DFT results

optB88-vdW//rev-vdW-DF2 run on adsorbed H atom on O-precovered Ir(111), O precoverage 5.0 × 10¹⁴ cm⁻², 1.61 nm² cell (remark: the same calculation in rev-vdW-DF2 missed its lab check on clean surfaces) finished: formation energy (against H2(g)) = -0.36 eV
RPBE//rev-vdW-DF2 run on TiCpCl2 adsorbed on Al-terminated Al3Ti(110) (remark: the same calculation in rev-vdW-DF2 missed its lab check) finished: formation energy (against Ti(s), CH4(g), HCl(g) and H2(g)) = 2.69 eV
r²SCAN+rVV10//rev-vdW-DF2 run on Rh(C₂H₄)/RhAl(110) with mixed Al/Rh termination (remark: the same calculation in rev-vdW-DF2 missed its lab check) finished: formation energy (against Rh(s), CH4(g) and H2(g)) = 2.11 eV
r²SCAN+rVV10//rev-vdW-DF2 run on Si-terminated HfSi(210) (lattice constants b < c < a) with adsorbed CH₃CH₂CH (remark: the same calculation in rev-vdW-DF2 missed its lab check) finished: formation energy (against CH4(g) and H2(g)) = 1.70 eV
DFT-r2SCAN run on interstitial O near the interface of amorphous Al2O3 on amorphous InGaZnO4, 2.3 Å into the amorphous InGaZnO4 from interface 1, bonded to 2 O at charge +2, bonded to 2 Ga + 1 Zn at charge -2, Fermi level at the VBM of amorphous InGaZnO4, against O2 molecules (remark: one site in one model; the defect moves or rebonds away from this site; not converged with the cell's size; not checked against measurements) finished: formation energy (charge -1) = 1.32 eV
r²SCAN+rVV10//rev-vdW-DF2 run on Cp adsorbed on Si-terminated ZrSi2(021) (axes c < a < b) (remark: the same calculation in rev-vdW-DF2 missed its lab check) finished: formation energy (against CH4(g) and H2(g)) = 5.70 eV
rev-vdW-DF2 run on Ni(CH2CHCH2)Cp adsorbed on Al/Ni-terminated NiAl(110) precovered with 12.8 Al per nm², 0.94 nm² cell (remark: this method missed its lab check on clean surfaces) finished: formation energy (against Ni(CH2CHCH2)Cp(g)) = -0.77 eV
rev-vdW-DF2 run on NiCl adsorbed on the Ni(111) surface (remark: this method missed its lab check) finished: formation energy (against Ni(s), HCl(g) and H2(g)) = -0.22 eV
optB88-vdW//rev-vdW-DF2 run on CHC adsorbed on the Ru(0001) surface (remark: the same calculation in rev-vdW-DF2 missed its lab check) finished: formation energy (against CH4(g) and H2(g)) = 1.96 eV
optB88-vdW//rev-vdW-DF2 run on CH₂C(CH₂)NH* on the Ni-terminated δ-Ni₂Si(100) surface (axes b < a < c) (remark: the same calculation in rev-vdW-DF2 missed its lab check) finished: formation energy (against CH4(g), NH3(g) and H2(g)) = 2.66 eV
r²SCAN+rVV10//rev-vdW-DF2 run on SiH₂SiH₂ on Co/Si-terminated CoSi(100) in the presence of preadsorbed silicon (12.8 × 10¹⁴ atoms/cm²), 1.17 nm² cell (remark: the same calculation in rev-vdW-DF2 missed its lab check on clean surfaces; the surface itself rearranges; the slab's lower magnetic state isn't used) finished: formation energy (against SiH4(g) and H2(g)) = -0.73 eV, change in adsorption energy from the clean surface (positive if weaker) = 1.76 eV
optB88-vdW//rev-vdW-DF2 run on CCCHCHCCC adsorbed on the Mo(110) surface (remark: the same calculation in rev-vdW-DF2 missed its lab check) finished: formation energy (against CH4(g) and H2(g)) = 6.28 eV
DFT-r2SCAN run on N vacancy close to the GaN(11̄00)/SiO₂ interface, 4.4 Å into the GaN from interface 2, at a site bonded to 4 Ga, Fermi level at the VBM of GaN, against N2 molecules (remark: one site in one model; not checked against measurements) finished: formation energy (charge +3) = 2.21 eV, formation energy (charge +2) = 2.02 eV, formation energy (charge +1) = 1.84 eV, formation energy (charge 0) = 4.16 eV, formation energy (charge -1) = 6.72 eV
HSE06 (relaxed in HSE06) run on interstitial molecular O₂ in amorphous InGaZnO₄ quenched at 3 K/ps, at a site beside a void where it rests at charge 0 as a triplet O2 molecule, with O bonded to no metal, and O bonded to no metal, Fermi level at the conduction band minimum, against O2 gas (remark: a learned potential made the glass; not checked against measurements, and a related check on crystals missed; without dispersion; one site in one model) finished: formation energy (charge 0) = 1.13 eV
r²SCAN+rVV10//rev-vdW-DF2 run on SiH₂ on Si-terminated CoSi₂(111) (remark: the same calculation in rev-vdW-DF2 missed its lab check) finished: formation energy (against SiH4(g) and H2(g)) = -0.97 eV
rev-vdW-DF2 run on adsorbed NH₂ on tetragonal MoSi₂(112) (Si termination, 9.7 N/nm² preadsorbed), 1.24 nm² cell (remark: this method missed its lab check on clean surfaces; the surface itself rearranges; the layer has a lower arrangement that the search missed; may include a further rebuilding of the surface) finished: formation energy (against NH3(g) and H2(g)) = -1.49 eV, change in adsorption energy from the clean surface (positive if weaker) = -0.49 eV
DFT-HSE06 run on F interstitial in 2:1:2 (In:Ga:Zn) amorphous In-Ga-Zn oxide, at a site where it rests at charge -1 as a fluoride ion, with F bonded to In at 2.13 Å, In at 2.32 Å, Fermi level at the conduction band minimum, against ½F2 (remark: a learned potential made the glass; not checked against measurements; one site in one model) finished: formation energy (charge -1) = -2.97 eV
r²SCAN+rVV10//rev-vdW-DF2 run on CH₃CH₂CH on Al-terminated RuAl(100) (remark: the same calculation in rev-vdW-DF2 missed its lab check) finished: formation energy (against CH4(g) and H2(g)) = 2.77 eV
rev-vdW-DF2 run on Ti(N(CH3)2)Cp adsorbed on Si-terminated TiSi(210) (axes b < c < a) (remark: this method missed its lab check) finished: formation energy (against Ti(s), CH4(g), NH3(g) and H2(g)) = 4.47 eV
RPBE//rev-vdW-DF2 run on TaH2(NH2)Cp2 adsorbed on N-terminated ε-TaN(10-11) (remark: the same calculation in rev-vdW-DF2 missed its lab check) finished: formation energy (against Ta(s), CH4(g), NH3(g) and H2(g)) = 10.39 eV
optB88-vdW//rev-vdW-DF2 run on CH2C(O)CHC(O)CHO adsorbed on Cu(111) (remark: the same calculation in rev-vdW-DF2 missed its lab check; some starts fell apart, so it may be short-lived) finished: formation energy (against CH4(g), H2O(g) and H2(g)) = 7.29 eV
optB88-vdW//rev-vdW-DF2 run on W(CH₃)Cl₅ adsorbed on the W(110) surface (remark: the same calculation in rev-vdW-DF2 missed its lab check; some starts fell apart, so it may be short-lived) finished: formation energy (against W(s), CH4(g), HCl(g) and H2(g)) = -3.67 eV
HSE06 (relaxed in HSE06) run on oxygen vacancy in amorphous In–Zn–O (In:Zn = 1:5), mean over sites, Fermi level at the conduction band minimum, against ½O2 (remark: a learned potential made the glass; not checked against measurements) finished: formation energy (charge +2) = 2.76 eV
DFT-HSE06 run on O interstitial in an amorphous Ga-Zn mixed oxide (Ga:Zn = 5:1 by moles of metal), at a site where it rests at charge 0 as a peroxide ion, with O bonded to Ga at 1.90 Å, and O bonded to Ga at 1.92 Å, Ga at 2.01 Å, Fermi level at the conduction band minimum, against ½O2 (remark: a learned potential made the glass; not checked against measurements, and a related check on crystals missed; one site in one model) finished: formation energy (charge 0) = 1.25 eV, formation energy (charge -2) = -1.97 eV